Calculated properties

According to r²SCAN+rVV10, rhombohedral CdMnBr4 [R-3m] has a volume of 27.6 A^3/atom.
At the r2SCAN meta-GGA level, tetragonal Ca2HfSe4 [I-42d] shows a calculated direct band gap of 1.53 eV.
At the r2SCAN meta-GGA level, K2COS2·2H2O [P1] shows a formation enthalpy of -1.07 eV atom⁻¹.
At the r²SCAN+rVV10 level, orthorhombic Na3Be2Ge3As [Cmcm] shows a volume of 20.2 A^3/atom.
At the r2SCAN meta-GGA level, monoclinic Cs2KMnO4 [P2_1/m] (species: O2, start: crystal) shows an energy cost of O2 loss of 7.05 eV per molecule and a first-stage gravimetric O2 release capacity of 3.5 %.
At the r2SCAN meta-GGA level, hexagonal Mn2CuBe3 [P6_3/mmc] shows a crystallographic density D_x of 5.46 g/cm3, an energy of cohesion of 3.81 eV atom⁻¹ and a DOS(E_F) of 0.26 per eV per atom.
At the r2SCAN meta-GGA level, tetragonal AcNbO4 [I4_1/a] shows a crystallographic density D_x of 6.94 g/cm3, an energy relative to the most stable decomposition products of -105 meV atom⁻¹ and an energy of cohesion of 6.98 eV atom⁻¹.
At the HSE06+D3 level, orthorhombic BiCuSCl2 [Cmcm] shows a total magnetic moment per atom of 0.00 Bohr magnetons per atom.
According to PBE+U, Ba2BiCoO6 [I4/mmm] has a volume of 14.7 A^3/atom.
At the DFT (PBE) level, monoclinic K3MoCl6 [P2_1/c] shows a volume of 30.1 A^3/atom.
At the r2SCAN meta-GGA level, orthorhombic CsAuO2 [Cmcm] shows a volume of 24.6 A^3/atom.
At the r2SCAN meta-GGA level, cubic Ni3IrH [Pm-3m] shows a total magnetic moment per atom of 0.36 Bohr magnetons per atom.
At the r2SCAN meta-GGA level, triclinic MgAu2F8 [P-1] shows a total magnetic moment per atom of 0.00 Bohr magnetons per atom.
According to r²SCANh, tetragonal MgAlCrO4 [P-4m2] has a volume of 9.8 A^3/atom.
According to r2SCAN meta-GGA, orthorhombic Y2ThS4 [Cmmm] has a total magnetic moment per atom of 0.00 Bohr magnetons per atom.
According to r²SCAN+U+rVV10, VF4 [Cmce] has a largest atomic magnetic moment of 0.75 μ_B, a saturation magnetisation μ_0M_s of 0.00 T and an energy change from FM to the most stable non-FM ordering of -14 meV per magnetic atom.